DFT results

* Zr2MoGe6 in C222, neutral Mo-on-Zr antisite, 36-atom cell: rVV10 electronic density of states near the Fermi level (within about 0.4 eV) 0.361 states/eV per atom
* Cr4Ga in I4/m: HSE06 theoretical electronic band gap 0.0 eV
* Ga5MoSc2 in I4mm, magnesium replacing scandium (Mg_Sc), sublattice concentration 1/8: r2SCAN substitution energy 1.4 eV
* Cu3FrS2 in P-3m1, neutral interstitial copper (Cu_i), supercell size: 36 atoms: HSE06 theoretical largest energy gap near the Fermi level 1.454 eV, theoretical HOMO-LUMO energy gap ΔEHL 0.537 eV, net magnetic moment of the simulation cell (spin only) 1 μ_B, maximum site-projected spin moment 0.169 μ_B
* KRb3Sn2Zn2 in Pm: PET-OMat-S (machine-learned potential) VRH shear modulus G 6.02 GPa, Hill Young's modulus EH 15.41 GPa, highest zone-center phonon frequency of the computed cell 215.7 cm^-1, polycrystalline Poisson's ratio ν (Hill average) 0.280, polycrystalline longitudinal sound velocity 2.389 km/s, transverse elastic wave velocity in the polycrystal 1.321 km/s
* (001) NiPt8 surface in I4/mmm, 5.8 Å slab: PBEsol electronic density of states near the Fermi level (within about 0.2 eV) 1.743 states/eV per atom, spin polarization near the Fermi level -7.68 %, maximum site-projected spin moment 0.787 μ_B
* (100) Ge2NiYZn surface in I-4m2, 8.0 Å slab: r2SCAN mean distance to the closest neighbouring atom 2.498 angstrom, slab thickness d between the centres of the outermost atoms 6.971 angstrom, smallest interatomic separation 2.352 angstrom
* (110) Al2Cs2P2S surface in C2/m, 11.2 Å slab: r2SCAN surface energy γ 0.4 J/m²